Calculations on As2GeSr5 [P2_1/c] (no spin) with r2SCAN meta-GGA yield an atomic volume of 34.5 Å³/atom.

With r²SCAN+U, we obtain for CrCuNi2O6 [P-1] a net magnetic moment μ of 0.00 μB per atom.

Calculations on SnSe (tin monoselenide) [P-3m1] with vdW-DF3-opt2 yield a net magnetic moment μ of 0.00 μB per atom.

Calculations on Mg2NiP2 [I-42d] with r²SCAN+rVV10 yield a ρ of 3.58 g/cc, an energy above the convex hull of competing phases of 307 meV per atom, a crystal binding energy relative to isolated atoms of 3.54 eV/atom and a N(EF) of 0.34 per eV per atom.

With r2SCAN meta-GGA, we obtain for AlGe2N3 [Pca2_1] a ρ of 4.69 g/cc, an energy above the convex hull of competing phases of 78 meV per atom and a crystal binding energy relative to isolated atoms of 4.85 eV/atom.

Calculations on CaCrO2 [P4/mmm] with r²SCAN+U yield a rigidity modulus of 84 GPa and a tensile modulus of 207 GPa.

Calculations on a (1 1 0) slab of indium vanadate-V with GGA-PBEsol yield a specific surface energy of 0.87 J/m2.

Calculations on FeCoAl4 [P4/mmm] with r2SCAN meta-GGA yield a rigidity modulus of 110 GPa and a tensile modulus of 265 GPa.